PBE+D3(BJ) predicts that a two-dimensional (2D) nanosheet of AsFMo [#160] (2 layers) has a nearest-neighbor distance averaged over all atoms of 2.312 Å, a z_max − z_min of the atomic positions of 9.253 Å and an average layer-to-layer distance of 6.074 Å.

GGA-PBE gives the As2In5P3 (11-20) surface [#160] (8.6 Å film) a nearest-neighbor distance averaged over all atoms of 2.585 Å, a separation of the film's two opposite outermost atomic planes of 7.208 Å and a shortest interatomic distance of 2.543 Å.